Computed values

With rev-vdW-DF2, we obtain for SiH(CH₃)₃* on hfac-precovered Ru(0001) (1.3 hfac/nm²) (1.59 nm² cell, hfac: hexafluoroacetylacetonate) (remark: this method missed its lab check on clean surfaces; an adsorbed state may be short-lived; it may split as it lands) a ΔE_ads (negative for stable adsorption) of -1.27 eV.